DFT results

| formula | space group | system | theory | calculated E_gap [eV] | expt. |
|---|---|---|---|---|---|
| Mg₂ZnHgTe₄ | Pm | - | DFT-r2SCAN | 1.50 | - |
| TeBr₃ | Cm | - | HSE06+D3 | 2.93 | - |
| C₄H₄Cl₂HgN₂ | C2/c | - | DFT (LDA) | 1.96 | - |
| CsHg | Pm3̄m | - | HISS+SOC | 0.00 | - |
| MgCdHg₂Te₄ | Pmm2 | - | r2SCAN+D3(BJ) | 0.69 | - |
| Al₇PSb₆ | I4̄m2 | +1.5% uniaxial strain along [100], other dimensions held | DFT-HSE06 | 1.36 | - |
| TiPdGe | P6̄2m | +2.4% uniaxial strain along [0001], other dimensions held | HSE12s | 0.00 | - |
| MgVF6 | Fm-3m | - | TASK | 0.00 | - |
| Bi₂Si₃O₉ | P6₃/m | +2.4% uniaxial strain along [1-100] | M11 | 10.72 | - |
| Zr3Br2Cl4 | P3m1 | - | optB88-vdW | 0.53 | - |
| Ti₃Ge₂SiN₈ | R3m | - | DFT-r2SCAN | 0.00 | - |
| CaAgBi₂ | P4/nmm | - | DFT-r2SCAN | 0.00 | - |
| CrPt₄CoP | P4/mmm | - | DFT-HSE06 | 0.00 | - |
| In₅N₂P₃ | Imm2 | - | DFT-PBEsol | 0.00 | - |
| BiTaO₄ | Cmc2₁ | - | BEEF-vdW | 2.88 | BiTaO4 (phase not stated): band gap = 2.7 eV |
| MoTaSeTe3 | P3m1 | - | rVV10 | 0.00 | - |